DFT results

formula	space group	case	method	remark	result
Ge1 Li1 Rh1 Ti1	F-43m	-	PET-OMAD-S (machine-learned potential)	-	lowest zone-center optical phonon frequency (negative if imaginary) 193.2 cm-1
B7 N5 P2	I-4m2	-	PET-MAD-S 1.6 (machine-learned potential)	-	lowest zone-center optical phonon frequency (negative if imaginary) 206.4 cm-1
Ga1 H1 Si1 Sr1	P3m1	-	SOGGA	-	lowest zone-center optical phonon frequency (negative if imaginary) 136.2 cm-1
C1 Pb1 V3	Cmcm	-	PET-OMAD-S (machine-learned potential)	-	lowest zone-center optical phonon frequency (negative if imaginary) 65.07 cm-1
C6H10O3	P3_2	-	r2SCAN+D3(BJ)	-	lowest zone-center optical phonon frequency (negative if imaginary) 33.12 cm-1
Al4 Ni2 Pt1	R-3m	-	SevenNet-l3i5 (machine-learned potential)	-	lowest zone-center optical phonon frequency (negative if imaginary) 82.52 cm-1
B1 Co3 Sr1	Imma	-	MACE-MPA-0 (machine-learned potential)	-	lowest zone-center optical phonon frequency (negative if imaginary) 45.67 cm-1
C1 K2 P2	C2/m	-	PBEsol	-	lowest zone-center optical phonon frequency (negative if imaginary) 19.48 cm-1
O30 Ti7 W6	P3	-	MACE-MPA-0 (machine-learned potential)	-	lowest zone-center optical phonon frequency (negative if imaginary) 31.53 cm-1
Fe2 Si2 Th1	I4/mmm	-3.6% uniaxial strain along [100], other dimensions held	PBEsol	-	lowest zone-center optical phonon frequency (negative if imaginary) 143.7 cm-1
UIr3B2	P6/mmm	+1.5% uniaxial strain along [0001]	PET-OMat-S (machine-learned potential)	-	lowest zone-center optical phonon frequency (negative if imaginary) 57.52 cm-1
Br3 C1 F1	Pnma	-	rVV10	-	lowest zone-center optical phonon frequency (negative if imaginary) 16.47 cm-1
CaMg3Hf4Co6	Pm	-	PET-OMat-S (machine-learned potential)	-	lowest zone-center optical phonon frequency (negative if imaginary) 54.94 cm-1
Lu	P6_3/mmc	+1.5% uniaxial strain along [11-20], other dimensions held	r2SCAN	-	lowest zone-center optical phonon frequency (negative if imaginary) 68.77 cm-1
Ni5 Sb1 Sn1	P4/mmm	-	SevenNet-0 (machine-learned potential)	-	lowest zone-center optical phonon frequency (negative if imaginary) 86.84 cm-1
ordered In0.5Ga0.5Bi	I-42d	-	PET-OMAD-S (machine-learned potential)	-	lowest zone-center optical phonon frequency (negative if imaginary) 21.75 cm-1
C8H6O4	P-1	-	PET-OMAD-S+D3(BJ) (machine-learned potential)	-	lowest zone-center optical phonon frequency (negative if imaginary) 72.62 cm-1
Nb1 S1 Ti1	P4/nmm	-	GFN1-xTB (tight binding)	doubtful: it relaxed to a cell whose proportions differ from the given one's by over 8%	lowest zone-center optical phonon frequency (negative if imaginary) 105.1 cm-1
Al1 As2 Ga2 N1	P-3m1	-	PET-OMAD-S (machine-learned potential)	-	lowest zone-center optical phonon frequency (negative if imaginary) -134.3 cm-1
La1 Lu1 O3	R-3c	-	PBEsol	-	lowest zone-center optical phonon frequency (negative if imaginary) -118.4 cm-1; mean high-frequency relative permittivity 4.793; directionally averaged long-wavelength refractive index 2.189; birefringence Δn (ne − no) -0.135
Cs1 K1 Pd1 Se2	Imm2	-	PBEsol	-	lowest zone-center optical phonon frequency (negative if imaginary) 51.80 cm-1
Ti2PbN	R-3m	-	PBEsol	-	lowest zone-center optical phonon frequency (negative if imaginary) 80.65 cm-1
Pd1 Ta1	P4/mmm	-	SevenNet-l3i5 (machine-learned potential)	-	lowest zone-center optical phonon frequency (negative if imaginary) 106.4 cm-1
C3 Se8	P-1	-	PET-OMat-S+D3(BJ) (machine-learned potential)	-	lowest zone-center optical phonon frequency (negative if imaginary) 27.79 cm-1
F6 Pb1 W1	I4/m	-	MACE-MPA-0 (machine-learned potential)	doubtful	lowest zone-center optical phonon frequency (negative if imaginary) 26.03 cm-1
Cr1 Ir6 Ti1	P4/mmm	-	PBEsol	-	lowest zone-center optical phonon frequency (negative if imaginary) 110.4 cm-1
Ga1 Ge3 Ir4 La2	P-4m2	-	SevenNet-0 (machine-learned potential)	-	lowest zone-center optical phonon frequency (negative if imaginary) 34.26 cm-1
Co1 Mo1 Ru1 W1	Pmm2	-	SevenNet-l3i5 (machine-learned potential)	-	lowest zone-center optical phonon frequency (negative if imaginary) -29.69 cm-1
ZnAlSbSe	R3m	-	WC	-	lowest zone-center optical phonon frequency (negative if imaginary) 45.18 cm-1
Nb4 V9	R-3m	-	PET-OMat-S (machine-learned potential)	-	lowest zone-center optical phonon frequency (negative if imaginary) 85.39 cm-1
Sr3Ga2O6	R-3c	-	PBEsol	-	lowest zone-center optical phonon frequency (negative if imaginary) 67.36 cm-1; mean high-frequency relative permittivity 3.832; directionally averaged long-wavelength refractive index 1.957; birefringence Δn (ne − no) -0.051
Au1 Fr1 K1 Na1 Te2	P3m1	-	PET-MAD-S 1.6 (machine-learned potential)	-	lowest zone-center optical phonon frequency (negative if imaginary) 25.41 cm-1